| Formula | System | Functional | Result |
|---|---|---|---|
| transition state of the gas-phase protolysis InCp + HBr → InBr + CpH | on the singlet potential energy surface | ωB97X-D3(BJ) | absolute value of the imaginary frequency 945 cm⁻¹; Hirshfeld group charge Q of the atoms originating from the first reactant 0.13 e |
| first transition state in the aqueous cleavage of the In-As bond of In(OH)2(H2O)-AsH2 (a cluster model of InAs) by acetic acid | 3 further explicit waters, etchant at 1 mol/L, a path on which the metal first binds the new group; at this point: In-O forms | B3LYP-D4/C-PCM | absolute value of the imaginary frequency 72 cm⁻¹ |
| transition state of the gas-phase addition MoO2(acac)2 + BCl3 → MoO(BCl2O)(acac)2Cl | singlet path, step 2 of 2; acac: acetylacetonate | ωB97X-D3(BJ) | absolute value of the imaginary frequency 212 cm⁻¹; Hirshfeld group charge Q of the atoms originating from the first reactant 0.26 e |
| first transition structure for H3O⁺-assisted scission of the Al-O bond of AlF2(H2O)-OAl(OH)2(H2O), a molecular model of Al2O3, by HF in water | 3 further explicit waters, etchant at 1 mol/L, its parts already together, a path on which the metal first binds the new group; at this point: Al-F forms | B3LYP-D4/C-PCM | absolute value of the imaginary frequency 105 cm⁻¹ |
| BH2Br + SiH4 → BH3 + SiH3Br ligand-exchange transition state in the gas phase | on the singlet potential energy surface | ωB97X-D3(BJ) | absolute value of the imaginary frequency 314 cm⁻¹; length of the additional B-Si bond between the two reactants 2.38 angstrom; bond order (Mayer) of the additional B···Si bonding interaction between the reactants 0.26; Hirshfeld group charge Q of the atoms originating from the first reactant -0.11 e |
| oxidative addition (OA) saddle point of the gas-phase reaction IrH(PF3)3 + CH3OH → IrH2(CH3O)(PF3)3 | on the singlet potential energy surface | ωB97X-D3(BJ) | absolute value of the imaginary frequency 1387 cm⁻¹; Hirshfeld group charge Q of the atoms originating from the first reactant 0.10 e |
| TS of the protolysis Ir(OH)3F3(g) + H2O(g) → Ir(OH)4F2(g) + HF(g) | multiplicity 4 | ωB97X-D3(BJ) | absolute value of the imaginary frequency 227 cm⁻¹; interatomic distance of the additional O···O contact between the reactants 2.09 angstrom; oxygen–oxygen Mayer bond order for the additional bond joining the two reactants 0.43; Hirshfeld group charge Q of the atoms originating from the first reactant -0.07 e; net spin population on the first reactant fragment 2.46 |
| transition state of the gas-phase oxidative addition RhCp + H2S → RhHCp(SH) | triplet channel | ωB97X-D3(BJ) | absolute value of the imaginary frequency 603 cm⁻¹; Hirshfeld group charge Q of the atoms originating from the first reactant 0.09 e; net spin population on the first reactant fragment 1.73 |
| TS of the protolysis TaF5(g) + PH3(g) → Ta(PH2)F4(g) + HF(g) | on the singlet potential energy surface | ωB97X-D3(BJ) | absolute value of the imaginary frequency 617 cm⁻¹; Hirshfeld group charge Q of the atoms originating from the first reactant -0.13 e |
| TS for the gas-phase reaction of Si(OCH3)3(CH2CH2CH3) with cyclo[NHSiH2NHSiH2] to give Si(OCH3)2(CH2CH2CH3)(NHSiH2NHSiH2OCH3) | singlet path, step 2 of 2; second reactant: a molecular model of a silazane ring of two Si; surface modeled: silicon nitride | ωB97X-D3(BJ) | absolute value of the imaginary frequency 52 cm⁻¹; Hirshfeld group charge Q of the atoms originating from the first reactant 0.03 e |
| NiCl2 + SiH2I2 → NiClI + SiH2ClI ligand-exchange transition state in the gas phase | triplet channel | ωB97X-D3(BJ) | absolute value of the imaginary frequency 183 cm⁻¹; length of the additional Ni-I bond between the two reactants 2.69 angstrom; bond order (Mayer) of the additional Ni···I bonding interaction between the reactants 0.49; Hirshfeld group charge Q of the atoms originating from the first reactant -0.16 e; net spin population on the first reactant fragment 1.82 |
| SiHCl3 + In(CH3)3 → SiHCl2CH3 + In(CH3)2Cl ligand-exchange transition state in the gas phase | on the singlet potential energy surface | ωB97X-D3(BJ) | absolute value of the imaginary frequency 197 cm⁻¹; Hirshfeld group charge Q of the atoms originating from the first reactant -0.12 e |